| Crystal | Space group | Case | Method | Remark | VBM depth below vacuum [eV] |
|---|---|---|---|---|---|
| MoSeTe | Pmn2<sub>1</sub>, orthorhombic | nanosheet, 2 layers | DFT-LDA | doubtful | 5.1 |
| MgPb<sub>4</sub>S<sub>6</sub>Sn | P2/m, monoclinic | (110) slab, 10.8 Å film | DFT (PBE) | - | 4.6 |